Simulation summary

Calculations on Ge at the bcc Mo Σ11 (332)[1-10] symmetric tilt boundary (one solute atom per 0.93 nm²) with RPBE (remark: the same calculation in r2SCAN missed its lab check) yield a segregation energy from a substitutional site in bulk Mo (negative if bound) (most stable site) of -0.59 eV.
With r²SCAN on HSE06 geometries, we obtain for the As-Sn pair (As_{Ga}–Sn_{Ga}) in zinc-blende GaAs (charge 0, spin 1/2, about Cs symmetry, nucleus: As with 4 Ga at 2.44 to 2.45 Å, 5.57 Å from the atom with the most spin, mean of 2 alike) a quadrupole coupling eQVzz/h of ⁷⁵As of -13.2 MHz and a net spin on the atom (in its Voronoi cell) of 0.014 electrons.
Calculations on Sr incorporated on the Y sublattice in Al3YN4 (space group Cm) (an ordered alloy) with HSE06 (remark: the carriers may be the host's own; a charge may not be stable; the host's gap may be too narrow; not checked against measurements) yield a transition level above valence band (+3/+1) of 0.51 eV, a transition level below conduction band (+3/+1) of 3.22 eV, a transition level above valence band (+1/0) of 0.58 eV and a transition level below conduction band (+1/0) of 3.15 eV.
With ωB97M-V/SMD//B3LYP-D4, we obtain for the hydrolysis of the Si-Si bond in Si(SiH3)F2-SiH3 (a cluster model of silicon) in aqueous solution (2 further explicit waters, in pure water, associative path) (remark: this method missed its lab check) a Gibbs energy of the reactant complex relative to the separated reactants (25 °C) of 20.0 kJ/mol, a Gibbs energy of the first transition state relative to the separated reactants (Si-O forms and H transfer, 25 °C) of 64.0 kJ/mol, a Gibbs energy of the intermediate relative to the separated reactants (adduct, 25 °C) of 35.6 kJ/mol, a Gibbs energy of the second transition state relative to the separated reactants (Si-Si breaks and 2 H transfers, 25 °C) of 92.5 kJ/mol and a Gibbs energy of the product complex relative to the separated reactants (25 °C) of -105.5 kJ/mol.
Calculations on the P-O pair (P_{Ge}–O_{i}) in zinc-blende Si0.5Ge0.5 (space group F-43m) (an ordered alloy, charge -1, C2v symmetry, local vibrational mode: the 8th highest of 8, in a phonon gap) with r²SCAN (remark: its lab check passed, but had no case like this) yield a harmonic wavenumber of 263 cm-1 and a harmonic wavenumber (¹⁸O in place of ¹⁶O at the defect's O) of 259 cm-1.
With LC-ωPBE-D3(BJ)/SMD//B3LYP-D4, we obtain for aqueous Y-O scission with HF as the etching species (YF2(H2O)-OY(OH)2(H2O) cluster for Y2O3) (3 further explicit waters, etchant at 1 mol/L, a path on which the metal first binds the new group) (remark: this method missed its lab check; the metal has fewer neighbors than in many solids, so may react far more easily than its film; the metal may hold too few waters; ωB97M-V's barriers on metals are below measured ones; forms with a further bridge, which can be much lower, were left out) a Gibbs energy barrier at 25 °C (largest rise from the reactants or any minimum reached first) of 28.5 kJ/mol and a log10 of the Eyring rate per bond in s⁻¹ (25 °C, 1 mol/L of etchant) of 7.8.
With r²SCAN-D4/SMD//B3LYP-D4 with no outer waters, we obtain for the aqueous conversion of [LaF2(OH)(H2O)5] (distorted square antiprismatic, singlet) to [LaF2(OH)(H2O)2] (trigonal bipyramidal, singlet) (balanced by liquid water) (remark: not checked against measurements) a standard Gibbs energy change at 25 °C of -14.7 kJ/mol.
Calculations on an O atom (of a hydroxyl; neighbours In at 2.26 Å (which has 5 O), In at 2.26 Å (6 O), In at 2.30 Å (5 O); H at 1.020 Å; 1.02 Å from the defect) at interstitial H (charge +1; as a hydroxyl; nearest metals In at 2.6 Å, In at 2.6 Å, In at 2.6 Å, In at 2.8 Å and Zn at 2.8 Å) in amorphous In-Zn oxide (In:Zn = 5:1) with r²SCAN with a full core hole (remark: such values missed their lab check; a learned potential made the glass; includes a lasting rearrangement of the glass) yield a shift of the onset of the O K-edge absorption (relative to the same atom without the defect) of 1.72 eV and a shift of the centroid of the O K-edge absorption (relative to the same atom without the defect) of 1.19 eV.
With r²SCAN+rVV10, we obtain for a Si atom (bonded to 2 F, and to O and Ru of the surface) of intact adsorbed SiF2 on (2×2)-O_hcp/Ru(0001) at θ_O = 0.25 (coverage 0.99 per nm²) (remark: a bond of the surface opens) a bond length Si-F of 1.59 Å, a bond length Si-O (to the surface) of 1.67 Å, a bond length Si-Ru (to the surface) of 2.39 Å and a height above the adsorbate-free surface's top heavy atom of 0.9 Å.
Calculations on interstitial N in rhombohedral LaAlO3 (space group R-3c) with G0W0 from r²SCAN + r²SCAN relaxation energies (remark: a lower state may be missing; r2SCAN misplaces the host's 4f levels; a charge may not be stable; the host's gap may be too narrow; not converged with the cell's size; not checked against measurements) yield a transition level above valence band (+2/+1) of 1.82 eV.
Calculations on a C atom (bonded to H and 2 C, and to Ni of the surface) of intact adsorbed CpH on bare NiSi(010), in the setting Pnma, whose b is the shortest axis (coverage 0.89 per nm²) with PBEsol ΔSCF on r²SCAN+rVV10 geometries (remark: its lab check passed, but had no case like this; the thin slab distorts; the surface is metastable, as it has a lower form) yield a core-level C 1s binding energy (from the Fermi level, calibrated to one measured line) of 284.36 eV.
Calculations on the gas-phase ligand exchange Ir(acac)(cod) + Al(CH3)2Cl → Ir(cod)Cl + Al(acac)(CH3)2 (acac: acetylacetonate, cod: 1,5-cyclooctadiene) with PW6B95-D3(BJ)//ωB97X-D3(BJ) (remark: not checked against measurements; one step's saddle wasn't found in DFT) yield a transition-state enthalpy at 298 K (relative to the separated reactants, singlet path, step 2 of 2) of -91.1 kJ/mol.
Calculations on Al on Si's site next to Al on Si's site in 4H-SiC (space group P63mc) (in its lowest form at each charge) with DD-r²SCAN (remark: the spin is unsure; its two charges lie on unlike sites or axes; not checked against measurements) yield a transition level above valence band (0/-1) of 0.39 eV, a pressure coefficient of the transition level's height above the valence band (0/-1) of 1 meV/GPa and a pressure coefficient of the transition level's depth below the conduction band (0/-1) of 2 meV/GPa.
With DD-PBE0, we obtain for one added water molecule (whole or as two hydroxyls) in amorphous In-Ga-Zn oxide (In:Ga:Zn = 1:1:2) (at a site beside a void where it rests at charge 0 as two hydroxyls, with O bonded to Zn at 2.06 Å, Zn at 2.08 Å, In at 2.18 Å, and O bonded to Ga at 1.90 Å, Zn at 2.07 Å, Fermi level at the conduction band minimum, against water vapour) (remark: a learned potential made the glass; not checked against measurements, and a related check on crystals missed; without dispersion; one site in one model) a formation energy (charge 0) of -1.52 eV.
Calculations on a Si atom (in C3H9Si; bonded to 3 C, and to O of the surface) of reacted SiMe3Cl (split into C3H9Si (on O) and Cl (on Al)) on hydroxylated α-Al2O3(1-102), with 4.1 terminal OH and 4.1 bridging OH per nm² (coverage 0.82 per nm²) with PBEsol ΔSCF on r²SCAN+rVV10 geometries (remark: not checked against measurements; other products may be lower) yield a core-level Si 2p3/2 binding-energy shift (relative to Si bonded to 3 C and Cl in gaseous SiMe3Cl) of -0.68 eV.
Calculations on Se on O's site in monoclinic ZrO2 (space group P21/c) (charge +3, spin 1/2, on the O site with 3 Zr at a mean 2.09 Å, about C1 symmetry, nucleus: O with 1 Se at 2.04 Å and 3 Zr at 2.15 to 2.35 Å, 2.04 Å from the atom with the most spin) with r²SCAN on HSE06 geometries (remark: this charge is never the stable one; in a test radical the isotropic part was over 25% off the all-electron value) yield an isotropic ¹⁷O hyperfine coupling a of -28.7 MHz and an axial ¹⁷O hyperfine coupling b (A∥ = a + 2b) of -18.1 MHz.
Calculations on interstitial Fe near the interface of SiO2 on Si(001) (model 2) (1.5 Å into the Si from interface 1, bonded to 4 O at charge +2, bonded to 6 Si at charge -2) with HISS (remark: one site in one model; includes a wider rearrangement of the stack; its rebonding leaves an atom further out short of a bond; the defect moves or rebonds away from this site) yield an effective correlation energy U (charge -1) of 0.34 eV.
Calculations on an ordered alloy with Au substituting for 1 of 16 Cu atoms in Cu (space group Fm-3m) (neutral Cu15Au cell of symmetry Im-3m) with r²SCAN (remark: good to about 1 Å³) yield a volume change per Au atom (from the pure host) of 6.8 Å³.
Calculations on W-site Pt in amorphous W39Si23N38 (mean over sites) with r²SCAN (remark: not checked against measurements; a learned potential made the glass; sites were chosen for an easy hop of the host's atom) yield a barrier to hop into a neighbouring W vacancy of 1.34 eV.
With r²SCAN ΔSCF on HSE06 geometries, we obtain for an In atom (bonded to 6 O at 2.04 to 2.38 Å; 1.5 Å from the defect's centre; 2.3 Å into the amorphous InGa3Zn2O8 from the interface) at a Ga vacancy with added 2 H (charge +2; spin moment 1 μB; 2.3 Å into the amorphous InGa3Zn2O8 from the interface) in a stack of amorphous InGa3Zn2O8 with an amorphous HfO2 overlayer (remark: atoms' shifts narrowly missed their lab check; one small model of the interface; the mean of any spin-split line; includes a wider rearrangement of the stack; an unsure alignment; atoms move off their sites; the passivant doesn't stay bonded at the defect) a core-level In 3d binding-energy shift (relative to the mean line inside the amorphous InGa3Zn2O8 without the defect) of 0.21 eV.
With DD-PBE0 on HSE06 geometries, we obtain for C on O's site next to S on O's site in β-Ga2O3 (space group C2/m) (charge +1, spin 1/2, on the O site with 3 Ga at a mean 1.91 Å and the O site with 3 Ga at a mean 1.91 Å, about C1 symmetry, nucleus: Ga with 5 O at 1.92 to 2.03 Å, 4.29 Å from the atom with the most spin) (remark: this charge is never the stable one) a quadrupole coupling eQVzz/h of ⁶⁹Ga of 25.8 MHz and a net spin on the atom (in its Voronoi cell) of 0.014 electrons.
With r²SCAN-D4//ωB97X-D3(BJ), we obtain for the reactant complex of the gas-phase abstraction Co(Me-amd)2 + H → Co(CH3NC(CH3)NCH2)(Me-amd) + H2 (triplet; Me-amd: N,N'-dimethylacetamidinate) (remark: not checked against measurements) an enthalpy at 298 K relative to the separated reactants of -149.5 kJ/mol.
Calculations on 2H-MoSe2 (P63/mmc) with F on 1% of the Se sites (3.2×10²⁰ cm⁻³) (bulk layered crystal, periodic array of neutral dopants, at the undoped r2SCAN+rVV10 lattice, site symmetry m) with r²SCAN+rVV10 (remark: not checked against measurements; another form is close in energy, and other methods may prefer it) yield a mean linear lattice strain if the cell were freed of -0.054 %, a lattice strain along c if the cell were freed of 0.000 %, a lattice strain perpendicular to c if the cell were freed of -0.081 %, a linear lattice strain per dopant density of -1.67 Å³ and a calculated change in the band gap from the dopants' lattice strain alone of 0.001 eV.
With PBEsol, we obtain for Nb3 cluster on Pt(111) (lowest form found, unreacted with the surface) (remark: the same calculation in r2SCAN+rVV10 missed its lab check; the program warned about an electronic state) a binding energy per atom against free atoms (positive if bound) of 7.28 eV.
With HSE06, we obtain for B on Mg's site next to N on O's site in MgO (space group Fm-3m) (charge +1, spin 1/2, about Cs symmetry, nucleus: B with 2 O at 1.41 Å, 1 N at 1.44 Å and 3 Mg at 2.43 to 2.47 Å, part of the defect, 1.44 Å from the atom with the most spin) (remark: this charge is never the stable one; in a test radical the isotropic part was over 25% off the all-electron value) a principal ¹¹B hyperfine value (smallest in size) of -21.2 MHz, a principal ¹¹B hyperfine value (middle in size) of -30.8 MHz, a principal ¹¹B hyperfine value (largest in size) of -35.5 MHz and a core-polarization part of the isotropic ¹¹B hyperfine coupling of 2.62 MHz.
With r²SCAN+rVV10//rev-vdW-DF2, we obtain for the reaction Hf(cyclo[CCHCHCHCH])CpCl* → Hf(cyclo[CCHCHCHCH])Cl* + (Cp)* on Hf/N-terminated HfN(100) (remark: the same calculation in rev-vdW-DF2 missed its lab check) an activation barrier from the adsorbed reactant of 1.12 eV.
Calculations on Al(CH3)ClF adsorbed on Al/Ru-terminated RuAl(110) with rev-vdW-DF2 yield a Al-Cl bond length within the adsorbate of 2.27 Å and a Al-F bond length within the adsorbate of 1.82 Å.
With PBEsol (partly with r²SCAN force constants) + T-matrix and Boltzmann transport, we obtain for Rh on In's site in ZnInGaO4 (space group R3m) (ordered model, neutral, 1e20 defects/cm³) (remark: the same calculation in r2SCAN missed its lab check; the real, disordered material conducts heat much less well) a mean phonon-defect scattering rate from the mass change alone (0.5 THz) of 0.00019 ns⁻¹, a mean phonon-defect scattering rate from the mass change alone (1 THz) of 0.0030 ns⁻¹, a mean phonon-defect scattering rate from the mass change alone (1.5 THz) of 0.017 ns⁻¹, a mean phonon-defect scattering rate from the mass change alone (2 THz) of 0.053 ns⁻¹, a mean phonon-defect scattering rate from the mass change alone (3 THz) of 4.6 ns⁻¹ and a mean phonon-defect scattering rate from the mass change alone (4 THz) of 1.4 ns⁻¹.
Calculations on the reaction Si2H6* → SiH3SiH2* + H* on Co/Si-terminated CoSi(100) precovered with 1.3 iPr-amd per nm² (1.56 nm² cell, iPr-amd: N,N'-diisopropylacetamidinate) with harmonic transition-state theory on rev-vdW-DF2 (remark: this method missed its lab check on clean surfaces' barriers; it may split as it lands) yield a log10 of the forward rate constant in s⁻¹ (200 °C) of 8.5, a log10 of the forward rate constant in s⁻¹ (300 °C) of 9.3 and a log10 of the forward rate constant in s⁻¹ (400 °C) of 9.9.
Calculations on the Ti-H pair (Ti_{Hf}–H_{i}) in hafnon (HfSiO4) (charge 0, spin 1/2, about C1 symmetry, nucleus: Ti with 8 O at 2.03 to 2.33 Å, part of the defect and with the most spin) with r²SCAN on HSE06 geometries yield a net spin on the atom (in its Voronoi cell) of 0.915 electrons.
Calculations on the reaction O-H* + SiMe3(NHSiMe3) + MeNH2 → O-SiMe3* + SiMe3(NH2) + MeNH2 (first ligand exchange) on OH-terminated α-cristobalite SiO2(101) with 4.9 OH nm⁻² as single silanols (1.63 nm² cell) with RPBE//r²SCAN+rVV10 (remark: not checked against measurements) yield a co-adsorption energy of both molecules before reaction (negative if bound) of -0.10 eV, a reaction energy (from the separated reactants to the separated products) of -0.52 eV and a reaction energy (from the separated reactants to the separated products, at the best site found) of -0.51 eV.
With r²SCAN, we obtain for an O vacancy with added 2 F near the interface of SiO2 on the polar faces of 4H-SiC (model 3) (0.8 Å into the amorphous SiO2 from interface 1, the Si face, (0001), of 4H-SiC against SiO2) (remark: one site in one model; not checked against measurements) a passivation reaction energy (negative if exothermic) exchanging atoms with F2 molecules (Fermi level at mid-gap of 4H-SiC) of -8.66 eV and a passivation reaction energy (negative if exothermic) from 2 HF, releasing H2 (Fermi level at mid-gap of 4H-SiC) of -3.02 eV.